Simulation summary

compound & system & theory & remark & initial-state O 1s core-level binding energy shift relative to the O average in the defect-free film [eV] & initial-state contribution to the O 1s binding energy shift, referenced to the same atom with no defect present [eV] \\
\hline
amorphous indium gallium zinc oxide with an atomic ratio of In:Ga:Zn = 2:3:1 & O atom (bonded to 2 In, 1 Ga and 1 Zn; 2.57 Å from the defect) at interstitial H (charge -1; as H on metal; nearest metals In at 1.8 Å, Zn at 1.9 Å, Ga at 2.3 Å, In at 2.6 Å and In at 3.5 Å) & r²SCAN & not checked against measurements; a learned potential made the glass; usually not the lowest form at this charge; includes a lasting rearrangement of the glass; without the cell's charged background, about 0.2 eV higher per unit of positive charge; with the core hole its sign may differ & 0.54 & 0.12 \\
a-Ga-Zn-O (cation ratio Ga:Zn = 5:1) & O atom (bonded to 3 Ga; 1.94 Å from the defect) at an O vacancy with one H 2.9 Å away (charge -1; as H on metal; the missing O was bonded to 3 Ga; the metals nearest to the vacant site are Ga at 1.6 Å, Ga at 1.6 Å, Ga at 2.1 Å, Ga at 3.4 Å and Ga at 3.4 Å) & r²SCAN & not checked against measurements; a learned potential made the glass; metals trap two of the electrons; without the cell's charged background, about 0.2 eV higher per unit of positive charge; with the core hole its sign may differ & -0.59 & -0.36 \\